| crystal | space group | case | functional | remark | result |
|---|---|---|---|---|---|
| Bi2Ge3Te6 | R-3m | - | r²SCAN with spin–orbit coupling | The undoped crystal's own electrons and holes change the coefficient by 10 μV/K or more up to 10¹⁸ per cm³ at 300 K, up to 10²⁰ at 600 K and up to 10²⁰ at 900 K, and the second set's often at heavier doping and lower temperature too. Those values hang on the gap, and on giving electrons and holes the same relaxation time. r2SCAN usually makes a gap too narrow. HSE06 gives these bands a gap of 0.19 eV | intrinsic c-axis conductivity per unit relaxation time (σ_c/τ) at T = 300 K 0.084 ×10¹⁸ per Ω m s; intrinsic c-axis conductivity per unit relaxation time (σ_c/τ) at T = 600 K 0.97 ×10¹⁸ per Ω m s; intrinsic c-axis conductivity per unit relaxation time (σ_c/τ) at T = 900 K 2.5 ×10¹⁸ per Ω m s |
| petedunnite (CaZnSi2O6) | - | holes | HSE06 with spin–orbit coupling | - | S (300 K, doping 1e+18 cm⁻³) 662 μV/K; S (300 K, doping 1e+19 cm⁻³) 464 μV/K; S (300 K, doping 1e+20 cm⁻³) 270 μV/K; S (300 K, doping 1e+21 cm⁻³) 98 μV/K |
| trigonal Ag2Cr2TiS6 (silver chromium titanium sulfide) | P-31m, trigonal | - | r²SCAN with spin–orbit coupling | - | orbital contribution to the Cr magnetic moment with spins oriented along the c axis -0.018 μ_B; orbital magnetic moment of chromium with spins along [1 −1 0] -0.019 μ_B |
| tetragonal La2IrPdAs2O2 | P-4m2, tetragonal | 193Ir Mössbauer spectrum | r²SCAN | - | quadrupole splitting ΔE_Q of Ir 0.34 mm/s; principal EFG component V_zz at the Ir site 2.17 ×10²¹ V/m²; asymmetry parameter of the electric field gradient at Ir 0.00 |
| orthorhombic FeAsS | Pmn21, orthorhombic | - | r²SCAN with spin–orbit coupling | - | Fe orbital magnetic moment (spin quantization axis along a) 0.019 μ_B; As orbital magnetic moment (spin quantization axis along a) -0.001 μ_B; orbital contribution to the Fe magnetic moment with spins oriented along the c axis 0.019 μ_B; orbital contribution to the As magnetic moment with spins oriented along the c axis 0.002 μ_B |
| tetragonal Ba-Co-Zn-Ga compound BaCoZnGa2 | P4/mmm, tetragonal | - | r²SCAN with spin–orbit coupling | - | orbital contribution to the Ba magnetic moment with spins oriented along the c axis -0.002 μ_B; Ba orbital magnetic moment (spin quantization axis along a) -0.003 μ_B |
| orthorhombic W-Ir-Zn compound WIr2Zn2 | Cmmm, orthorhombic | 193Ir Mössbauer spectrum | r²SCAN | - | quadrupole splitting ΔE_Q of Ir 2.02 mm/s; principal EFG component V_zz at the Ir site 12.9 ×10²¹ V/m²; asymmetry parameter of the electric field gradient at Ir 0.30 |
| monoclinic Na4OsN3 (sodium osmium nitride) | Cc, monoclinic | 189Os Mössbauer spectrum | r²SCAN | - | electric quadrupole interaction parameter eQV_zz for osmium 28.45 mm/s; principal EFG component V_zz at the Os site 39.9 ×10²¹ V/m²; asymmetry parameter of the electric field gradient at Os 0.29 |
| monoclinic La2Fe2P2N | C2/m, monoclinic | - | r²SCAN | With all its spins parallel, the crystal lies 58 meV per spin above this order in r2SCAN, which is far less than in the model. So its spins don't follow the model, and none of these values can be relied on | Curie–Weiss temperature -296 K |
| triclinic C17H17N3OS | P-1, triclinic | - | r²SCAN+rVV10 shifted to the HSE06 gap | - | Abbe number 6.3 |
| orthorhombic Hf3O3N2 | Cmcm, orthorhombic | Cr_Hf, site (0, 0.14, 0.56), multiplicity 8, Wyckoff letter f | r²SCAN with HSE06 band edges | - | (+2/+1) defect level above the top of the valence band 0.75 eV; (+2/+1) defect level below the bottom of the conduction band 3.82 eV |
| cubic La4As3 (lanthanum arsenide) | I-43d, cubic | - | r²SCAN+rVV10 | - | energy of the lowest plasmon mode 11.56 eV |